When WTeO5 (P2_1, no. 4) (gap: HSE06, wavelength: 589, thickness: 500) is calculated with an independent-particle absorption spectrum (r²SCAN+rVV10, shifted to HSE06's gap), the calculated offset of the absorption edge above E_g is 0.16 eV, the variation of the optical absorption onset with polarisation is 0.41 eV, the absorption coefficient at 589 nm is 0.00 per μm, the theoretical maximum solar cell efficiency for a film 500 nm thick is 0.5 %, the real part of the complex refractive index at 589 nm is 2.26 and the birefringence at 589 nm is 0.205. When RbYH4 (R-3m) is calculated with DFT-r2SCAN, the ΔH_f is -0.44 eV per atom.